At the DFT-HSE06 level, an oxygen monovacancy in SrSnO3 [Cmcm] (Wyck. 4c, x/a = 0, y/b = 0.93, z/c = 0.25) shows a (2+/+) charge transition level above the VBM of 2.89 eV, a (2+/+) charge transition level below the CBM of 1.24 eV, a (+/0) charge transition level above the VBM of 2.92 eV and a (+/0) charge transition level below the CBM of 1.21 eV. At the r2SCAN with HSE06 band edges level, a lanthanum dopant on a calcium site in Sr2CaMoO6 [P2_1/c] (remark: further charges may be stable) shows an unpaired-spin count for q = +2 of 1, an unpaired-spin count for q = +1 of 0.00 and an unpaired-spin count for q = 0 of 1. At the DFT-r2SCAN level, the (001) facet of filled Re3B-type V3PN (outermost layer V, subsurface N) shows a WF of 3.88 eV. According to r2SCAN+rVV10 with HSE06 band edges, fluorine on the bismuth site in Ca2BiF [P2_1/c] (remark: further charges may be stable) has a (2+/+) charge transition level above the VBM of 0.56 eV, a (2+/+) charge transition level below the CBM of 1.00 eV, a (+/0) charge transition level above the VBM of 1.22 eV and a (+/0) charge transition level below the CBM of 0.34 eV. According to r2SCAN with HSE06 band edges, a tin self-interstitial in olivine-type Mg2SnS4 (growth conditions most conducive to defect formation) (remark: further charges may be stable) has a ΔEf(q = +4) with the Fermi energy at the VBM of -2.12 eV, a ΔEf(q = +3) with the Fermi energy at the VBM of -1.51 eV, a ΔEf(q = +2) with the Fermi energy at the VBM of -0.78 eV, a ΔEf(q = +1) with the Fermi energy at the VBM of 1.30 eV and a ΔEf(q = 0) with the Fermi energy at the VBM of 3.22 eV. According to r2SCAN with HSE06 band edges, interstitial H in Mg3Al14O24 [Cm] (in the growth that favours it most) (remark: further charges may be stable) has a ΔHf (EF = E_VBM + Eg/2) of 0.41 eV. At the DFT-r2SCAN level, Ti and V on each other's sites in TiV2Ru [Immm] (charge: 0) shows a ΔE for site exchange of a nearby atom pair of 0.38 eV. At the DFT-r2SCAN level, Al on Si's site next to P on C's site in 4H-SiC [P63mc] shows a pairing energy (> 0 is attractive) for (Al_Si–P_C)^{0} from Al_Si^{-} + P_C^{+} of 0.47 eV. According to DFT-HSE06, a silicon dopant on an aluminum site neighboring a nitrogen monovacancy in w-AlN has a (2+/+) charge transition level above the VBM of 3.14 eV, a (2+/+) charge transition level below the CBM of 2.45 eV, a (+/0) charge transition level above the VBM of 3.72 eV, a (+/0) charge transition level below the CBM of 1.88 eV, a (0/-) charge transition level above the VBM of 4.76 eV and a (0/-) charge transition level below the CBM of 0.84 eV. According to DFT-HSE06, the (100) facet of half-Heusler NbRuSb (outermost layer half a layer of Ru, subsurface NbSb, from the bulk band edges) has a VBM depth below vacuum of 4.41 eV. At the r2SCAN with HSE06 band edges level, sulfur on the mercury site in HgBeS2 [I-42d] (growth conditions most conducive to defect formation) shows a ΔEf(q = +3) with the Fermi energy at the VBM of 1.46 eV, a ΔEf(q = +2) with the Fermi energy at the VBM of 0.85 eV, a ΔEf(q = +1) with the Fermi energy at the VBM of 1.01 eV, a ΔEf(q = 0) with the Fermi energy at the VBM of 1.66 eV, a ΔEf(q = -1) with the Fermi energy at the VBM of 3.39 eV and a ΔEf(q = -2) with the Fermi energy at the VBM of 5.40 eV. According to r2SCAN with HSE06 band edges, a lithium dopant on a calcium site in Ca2VO4Cl [Pbcm] (Wyck. 4d, x/a = 0.36, y/b = 0.53, z/c = 0.25) (remark: further charges may be stable) has a (0/-) charge transition level above the VBM of 1.55 eV and a (0/-) charge transition level below the CBM of 3.38 eV. According to r2SCAN with HSE06 band edges, a platinum monovacancy in Hf2ZrPt4Sb4 [I-42m] has an unpaired-spin count for q = 0 of 0.00 and an unpaired-spin count for q = -1 of 1. According to DFT-HSE06, the (100) surface of CoF2 [P42/mnm] (ending in F over Co, from the bulk band edges) has a VBM depth below vacuum of 8.23 eV. At the r2SCAN+U level, the (021) facet of MnSc2TeO8 [Cmmm] (outermost layer half a layer of TeO2, subsurface O) shows an on-site magnetic moment μ of the outermost Mn atoms of 3.21 Bohr magnetons. According to DFT-HSE06, the (110) surface of ZnSnSbP [Cc] (ending in half a plane of Sb over Zn, from the bulk band edges) has a VBM depth below vacuum of 4.70 eV. According to r2SCAN+rVV10 with HSE06 band edges, Ni on Ga's site in InGaAlSb3 [Imm2] (in the growth that favours it most) has a ΔHf (EF = E_VBM + Eg/2) of 1.69 eV. At the DFT-r2SCAN level, the (0001) facet of dolomite-type MgSn(BO3)2 (outermost layer half a layer of Mg, subsurface BO3) shows a position of filled surface states above the valence band edge of 0.62 eV, a lowest empty surface level below the bottom of the conduction band of 0.24 eV and a direction-averaged surface stress (tensile positive) of -3.4 N/m. At the r2SCAN with HSE06 band edges level, an oxygen monovacancy in beta-Bi2O3 (8e site at (0.18, 0.21, 0.55), most favorable growth conditions for the defect) (remark: further charges may be stable) shows a ΔHf (EF = E_VBM + Eg/2) of -1.11 eV. According to DFT-r2SCAN, the (100) facet of Y12Ni6Sn [Im-3] (outermost layer Ni, subsurface 4 Y and Y4Ni4Sn) has a surface formation energy of 1.24 J m-2. At the r2SCAN with HSE06 band edges level, interstitial H in Mg5CdS6 [C2/m] (in the growth that favours it most) (remark: further charges may be stable) shows a ΔHf (EF = E_VBM + Eg/2) of 1.89 eV. According to DFT-r2SCAN, the (11-21) facet of GdAgSi [P-62m] (outermost layer 2 Si, subsurface 2 Gd and, on the other side, outermost layer AgSi, subsurface Gd) has a mean E_surf of 1.24 J m-2 and a tensile surface stress averaged over both faces and all in-plane directions of 1.0 N/m. At the r2SCAN with HSE06 band edges level, a hydrogen interstitial defect in ilmenite-type ZnTiO3 [R-3] (remark: further charges may be stable) shows a (+/-) charge transition level above the VBM of 3.90 eV and a (+/-) charge transition level below the CBM of 0.87 eV. According to DFT-HSE06, a thallium monovacancy in TlPt2Se3 [P-3m1] has a (0/-) charge transition level above the VBM of 0.01 eV and a (0/-) charge transition level below the CBM of 0.98 eV.